{"compound": "Au2O5Pt2Zr", "space_group": "Pmn2_1, No. 31", "method": "r²SCAN", "volume [Å³/atom]": 13.4}
{"compound": "GaLaMg2O5", "space_group": "P-1, No. 2", "method": "r²SCAN", "volume [Å³/atom]": 12.1}